Calculated properties

PET-OMat-S (machine-learned potential) predicts that FeCoN$_2$ (#115) has an energy of mixing ΔE$_{mix}$ (reference states: CoN and FeN, both in space group F-43m) of -18.45 meV atom⁻¹.